Simulation summary

crystal  symmetry  case  functional  remark  result
a regular Si-O bond near the interface of monoclinic HfO2(001) on amorphous SiO2  -  0.6 Å into the amorphous SiO2 from interface 1, total charge 0, reaction: Si-O + a free H atom → Si• + H-O  r2SCAN+rVV10  one path at one site in one model; the bonds that change differ from those named; not checked against measurements  energy of the initial state relative to the neutral site alone and an isolated H atom -0.14 eV; energy of the transition state relative to the neutral site alone and a free H atom 0.33 eV; final-state energy referenced to the neutral site and a free hydrogen atom -0.11 eV
the reaction CoH(PF3)4* → Co(PF3)4* + H* on Co/Si-terminated CoSi(100) precovered with 20.5 Co per nm²  -  1.56 nm² cell  r2SCAN+rVV10//rev-vdW-DF2  the same calculation in rev-vdW-DF2 missed its lab check on clean surfaces' barriers; the energy of spin polarization is rev-vdW-DF2's; the slab's lower magnetic state isn't used  E_a,app (from the gas-phase reactant) -1.04 eV
single Ge adatom on clean GaN(101̄0)  -  -  HSE06//r2SCAN+rVV10  the same calculation in r2SCAN+rVV10 missed its lab check on barriers; the adatom is metastable, as it's lower once it enters or rearranges the surface; assumes that the spin changes freely along the path  hopping diffusion barrier E_hop along the lowest-barrier direction 0.595 eV; hopping diffusion barrier along the second easiest direction 1.802 eV
β-gallium oxide  C2/m  beryllium–sulfur complex (Be_Ga–S_O), charge state -1, Ga site with 4 O neighbours at 1.84–1.87 Å and O site with 3 Ga neighbours at 1.84–1.94 Å  DFT (r2SCAN)  -  avg. Bader charge (3 O sites, 2.1 Å from defect center) -1.41 e; avg. Bader charge (2 Ga sites, 2.9 Å from defect center) 1.87 e; avg. Bader charge (2 Ga sites, 3.0 Å from defect center) 1.91 e; avg. Bader charge (2 O sites, 3.0 Å from defect center) -1.29 e; avg. Bader charge (2 Ga sites, 3.7 Å from defect center) 1.91 e; atoms-in-molecules (AIM) charge of one gallium atom 3.8 Å from the defect's center 1.99 e